* amorphous SiO2 surface bearing 4.1 OH groups per nm², reaction Ru(tmm)(CO)3 → Ru(tmm)(CO)2* + CO (Ru(tmm)(CO)3 = tricarbonyl(trimethylenemethane)ruthenium) at a full inhibitor layer of 2,2,6,6-tetramethyl-3,5-heptanedione (enol) (bound by Hthd + OH* → C11H19O2* + H2O; 1.4 per nm²), 1.45 nm² supercell, gas pressure 10 Pa: transition-state theory on HSE06-D3(BJ)//r2SCAN+rVV10 (remark: not checked against measurements; an unconfirmed saddle; one patch of a glass that a learned potential made; the reference layer relaxed to a lower form; the separated products may be too high; the slab has a lower form; with estimated vibrations) log10 of the net rate per site in s⁻¹ at 150 °C, ignoring competing reactions -22.9, log10 of the net rate per site in s⁻¹ at 250 °C, ignoring competing reactions -18.9, log10 of the net rate per site in s⁻¹ at 350 °C, ignoring competing reactions -16.1